DFT results

Crystal, Symmetry, Functional, ΔHf [eV per atom]
AgAs₃, I-42d, r²SCAN+rVV10, 0.19